DFT results

[r²SCAN-D4//ωB97X-D3(BJ)] gas-phase dissociative ionization e⁻ + SH(OEt) → SH + OEt⁺ (rearranged) + 2 e⁻ (remark: not checked against measurements): thermochemical threshold energy at 0 K = 8.74 eV
[CCSD(T)//ωB97X-D3(BJ)] the gas-phase dissociative ionization e⁻ + Pb(OH)2 → Pb(OH)⁺ + OH + 2 e⁻ (remark: not checked against measurements): thermochemical threshold energy at 0 K = 10.42 eV
[ωB97M-V//ωB97X-D3(BJ)] the gas-phase dissociative electron attachment e⁻ + AsCl2(NEtMe) → AsCl2 + NEtMe⁻ (remark: not checked against measurements): thermochemical threshold energy at 0 K = 1.96 eV
[CCSD(T)//ωB97X-D3(BJ)] the gas-phase dissociative electron attachment e⁻ + HNEtMe → CH2NHMe + CH3⁻, parent molecule: ethylmethylamine (remark: not checked against measurements): thermochemical threshold energy at 0 K = 3.41 eV
[r²SCAN-D4//ωB97X-D3(BJ)] gas-phase dissociative ionization e⁻ + AlH(NHtBu) → Al(NHtBu)⁺ + H + 2 e⁻ (remark: not checked against measurements): thermochemical threshold energy at 0 K = 9.53 eV
[ωB97M-V//ωB97X-D3(BJ)] gas-phase dissociative electron attachment e⁻ + IrCp(CO)(PF3) → Ir(CO)(PF3)⁻ + Cp (remark: not checked against measurements): thermochemical threshold energy at 0 K = 2.33 eV
[ωB97M-V//ωB97X-D3(BJ)] dissociative electron attachment to gas-phase CFClI2 yielding Cl⁻ and CFI2 (remark: not checked against measurements): thermochemical threshold energy at 0 K = -0.42 eV
[r²SCAN-D4//ωB97X-D3(BJ)] gas-phase dissociative electron attachment e⁻ + GeMe3(NMe2) → GeMe2(NMe2)⁻ + CH3 (remark: not checked against measurements): thermochemical threshold energy at 0 K = 1.78 eV